{"formula": "non-crystalline HfO₂ carrying 6.7 OH per nm² of surface", "case": "C atom (bonded to 3 H and Al; one of 2 alike) of intact adsorbed AlHMe2, adsorbate coverage of 0.84 per nm²", "xc": "r²SCAN+rVV10", "remark": "one small patch, and a learned potential made the glass", "C-H bond length (min) [Å]": 1.09, "largest bond length d(C–H) [Å]": 1.10, "C–Al bond length [Å]": 1.97, "height above the topmost non-hydrogen atom of the adsorbate-free surface [Å]": 0.3}